DFT results

* ZnSnO3 (R-3, #148), on the lattice of ZnGeO3: PET-MAD-S 1.6 (machine-learned potential) elastic stiffness coefficient c44 77.76 GPa
* InGa4AlAs6 (P3m1, #156): PET-MAD-S 1.6 (machine-learned potential) elastic stiffness coefficient c44 30.11 GPa
* YSc2AlN4 (I4/mmm, #139): PET-OMat-S (machine-learned potential) elastic stiffness coefficient c44 139.7 GPa, ν (Hill average) 0.214, polycrystalline longitudinal elastic wave velocity vl 8.821 km/s, S-wave velocity of the polycrystalline material 5.318 km/s, Debye temperature derived from elastic moduli 769.7 K
* In6Sb5Bi (P-4m2, #115): GGA-PBE elastic stiffness coefficient c44 23.78 GPa